DFT results

Within RPA@r2SCAN, HfSe (P6<sub>3</sub>/mmc) is found to have a formation energy from the elements of -1.2 eV per atom.
CdCo2O3 (P3m1) was studied in TM (remark: not the ground state), where its formation energy from the elements equals -0.8 eV per atom.
L10 NiFe (P4/mmm) (+3% uniaxial strain along [100], other dimensions held) was studied in HSE, where its theoretical bandgap equals 0.0 eV.
Al<sub>5</sub>N<sub>4</sub>As (Imm2) was studied in r²SCAN, where its cell length a equals 3.195 Å, its b-axis lattice constant equals 16.78 Å, its lattice parameter c equals 4.524 Å, its density ρ equals 3.640 g/cm3 and its average distance from each atom to its closest neighbor equals 1.948 Å.
Ti<sub>4</sub>CoNi<sub>7</sub> (P2/m) was studied in TM (remark: doubtful: it includes the strain energy of another functional's geometry), where its formation energy from the elements equals -0.3 eV per atom.
Within PBE0, La<sub>3</sub>NOS<sub>2</sub> (C2/m) (shear strain of +1.5% between the [100] and [010] directions) is found to have a theoretical smallest direct gap of 3.647 eV.
Within r²SCAN, Mg<sub>3</sub>GaN<sub>3</sub> (P4/mmm) (remark: without LO-TO splitting) is found to have a highest Γ-point phonon frequency of 824 cm⁻¹.
Within HSE, MgRuGa (I4mm) is found to have an elastic modulus C<sub>13</sub> of 53.20 GPa, an elastic modulus C<sub>33</sub> of 89.54 GPa, an elastic modulus C<sub>44</sub> of 73.70 GPa, a polycrystalline Poisson's ratio ν (Hill average) of 0.205, a polycrystalline longitudinal sound velocity of 5.033 km s⁻¹ and a polycrystalline transverse sound velocity of 3.065 km s⁻¹.
Within AM05, HfSc<sub>2</sub>Ru<sub>3</sub> (P4/mmm) (remark: doubtful: it includes the strain energy of another functional's geometry) is found to have a formation energy from the elements of -0.6 eV per atom.
Within r²SCAN, W<sub>3</sub>P<sub>2</sub>N (R32) is found to have a density ρ of 13.21 g/cm3, an average distance from each atom to its closest neighbor of 2.350 Å, a cell length a of 5.442 Å, a lattice parameter c of 9.224 Å, an average distance from N to its 6 nearest neighbors of 2.330 Å and an average distance from P to its 6 nearest neighbors of 2.409 Å.
Within PET-MAD-S 1.6 (machine-learned potential), ZrAuZn<sub>4</sub> (P6/mmm) (+0.8% biaxial strain parallel to (11-20)) (remark: without LO-TO splitting) is found to have a highest Γ-point phonon frequency of 231 cm⁻¹.
VRu3B (Pm-3m) was studied in GGA-PBEsol, where its polarization-averaged intraband plasma energy equals 4.005 eV, its direction-averaged ρλ equals 13.23 10⁻¹⁶ Ω m², its polycrystalline Poisson's ratio ν (Hill average) equals 0.235, its polycrystalline longitudinal sound velocity equals 7.327 km s⁻¹, its polycrystalline transverse sound velocity equals 4.313 km s⁻¹ and its θ<sub>D</sub>^el equals 611.9 K.